DFT results

- orthorhombic LuAgMgB6 (Amm2, No. 38): revPBE (remark: doubtful: it includes the strain energy of another functional's geometry) E_mix (ref. Mg2LuB6 and Ag2LuB6, both Cmmm) 2.358 meV atom⁻¹